First-principles data

Within LDA, ordered In₀.₅Al₀.₅N (space group P3m1) is found to have a heat of formation of -0.87 eV/atom.

Within r²SCAN, IrLa₂NiRu₂ (space group C2/m) is found to have a heat of formation of -0.39 eV/atom.

Within HSE06, Ge₆Na (space group Cmcm) is found to have a heat of formation of 0.04 eV/atom.

Within vdW-DF-cx, In₂Sc₆SnZn₆ (space group C2/m) (remark: doubtful: it includes the strain energy of another functional's geometry) is found to have a heat of formation of -0.42 eV/atom.

Within r²SCAN, Bi₂O₁₀Se₃ (space group C2/c) is found to have a heat of formation of -1.04 eV/atom.

Y4Ir7Pb6 (space group Im-3m) was studied in PET-OMAD-S (machine-learned potential), where its heat of formation equals -0.30 eV/atom.

C₄Nb₄Ti (space group I4/m) was studied in r²SCAN, where its heat of formation equals -0.79 eV/atom.

TlCdSbBr6 (space group P312) was studied in vdW-DF3-opt2, where its heat of formation equals -0.97 eV/atom.

BiLaO₂ (space group R-3m) was studied in vdW-DF-C09, where its heat of formation equals -2.48 eV/atom.

Within LDA, Ca₄PdS₆ (space group R-3c) (remark: doubtful: it includes the strain energy of another functional's geometry) is found to have a heat of formation of -1.89 eV/atom.

Within r²SCAN, O₆Pb₂SnZr (space group P4/mmm) is found to have a heat of formation of -2.16 eV/atom.

Within PBEsol, BePb₂SSe₂ (space group I4mm) is found to have a heat of formation of -0.37 eV/atom.

Within r²SCAN, Cd3Zn2STe4 (space group Cm) is found to have a heat of formation of -0.61 eV/atom.

Within rev-vdW-DF2, Ge₂Se₃ (space group R-3) is found to have a heat of formation of -0.09 eV/atom.

AlCoLiNb (space group F-43m) was studied in r²SCAN, where its heat of formation equals -0.33 eV/atom.

Li₂MgS₂Se₂Si (space group C2) was studied in LDA, where its heat of formation equals -1.17 eV/atom.

Within HSE06, RhTa (space group P4/mmm) (remark: doubtful: it includes the strain energy of another functional's geometry) is found to have a heat of formation of -0.62 eV/atom.

Within PBEsol, PbCd6S3Se4 (space group R3m) is found to have a heat of formation of -0.50 eV/atom.

Within SevenNet-l3i5 (machine-learned potential), Cd₄Ni₂Pt (space group R-3m) is found to have a heat of formation of 0.09 eV/atom.

MgIn2SiTeSe3 (space group Cm) was studied in HSE06 (remark: doubtful: it includes the strain energy of another functional's geometry), where its heat of formation equals -0.58 eV/atom.

Within r²SCAN, BiLaMg₂O₆ (space group R3) (R3 ordering, 62% unlike pairs) is found to have a heat of formation of -2.42 eV/atom.

Pd2Zn3 (space group P-3m1) was studied in HSE06 (remark: doubtful: it includes the strain energy of another functional's geometry), where its heat of formation equals -0.48 eV/atom.

Within PBEsol, AgNi8In3 (space group R3m) is found to have a heat of formation of -0.01 eV/atom.

Within SevenNet-0 (machine-learned potential), Cd₃Pb₂SeTe₄ (space group Immm) is found to have a heat of formation of -0.39 eV/atom.